Calculated properties

Calculations on NbSiC2 in R3m with SevenNet-l3i5 (machine-learned potential) (remark: without LO-TO splitting) yield a top optical phonon of 728 cm⁻¹.
With r²SCAN, we obtain for the (10-10) face of WN (tungsten mononitride) in P63mc (d_slab = 5.0 Å) (remark: doubtful) a density of states within about 0.4 eV of the Fermi level of 0.708 states/eV per atom.
With DFT-LDA, we obtain for a neutral Ti vacancy in TiSnSe4 in P-3m1 (24-atom cell) a density of states within about 0.4 eV of the Fermi level of 0.310 states/eV per atom.
With GGA-PBEsol, we obtain for a 2D form of Sn4TiS10 an electron affinity of 5.83 eV.
Calculations on a (11-20)-oriented PdCs2C2 surface in P-3m1 (d_slab = 5.7 Å) with HSE06@PBE yield an ionization potential of 2.42 eV.
Calculations on B1 niobium carbide with PW91 yield a density of states within about 0.2 eV of the Fermi level of 0.372 states/eV per atom and a mean Fermi velocity of 8.008 10⁵ m/s.
With PBEsol+D3(BJ), we obtain for a sheet of MgCdCl4 in C2/m (3 layers) an electron affinity of 3.98 eV.
Calculations on a (100)-oriented HInO2 surface in Pmn21 (d_slab = 11.7 Å) with DFT-LDA (remark: doubtful: it includes the strain energy of another functional's geometry) yield a surface energy of 1.47 J/m².
With GGA-PBE, we obtain for Sc2LuN3 in P-3m1 a density of states within about 0.2 eV of the Fermi level of 0.031 states/eV per atom.
Calculations on the (010) surface of HfZrS4 in P21/m (5.6 Å film) with GGA-PBE yield an ionization potential of 4.99 eV.
Calculations on a (110)-oriented Ga2RuLi surface in Fm-3m (d_slab = 8.6 Å) with MACE-MPA-0 (machine-learned potential) yield a surface energy of 0.88 J/m².
Calculations on a (100)-oriented V2Nb3TaC6 surface in C2/m (d_slab = 13.8 Å) with vdW-DF-C09 yield a density of states within about 0.2 eV of the Fermi level of 0.456 states/eV per atom.
With PET-OMAD-S (machine-learned potential), we obtain for AlGa2PAs2 in P3m1 a shear modulus (Hill average) of 38.72 GPa, a Young's modulus (Hill average) of 98.04 GPa, an elastic constant C11 of 130.2 GPa, an elastic constant C12 of 44.60 GPa, an elastic constant C13 of 35.17 GPa and an elastic constant C33 of 138.1 GPa.
With PBE+D3(BJ), we obtain for the (010) surface of Ga3AlAs4 in Cm (10.2 Å film) an ionization potential of 5.21 eV.
With HSE06@PBE, we obtain for a 2D form of ordered In0.5Ga0.5Se (remark: doubtful) an ionization potential of 6.34 eV.
With GGA-PBEsol, we obtain for a (100)-oriented PdRuGe2 surface in P21 (d_slab = 9.7 Å) a mean distance to the nearest neighbour of 2.503 Å, a distance between the film's outermost nuclei of 7.955 Å and a shortest distance between two atoms of 2.476 Å.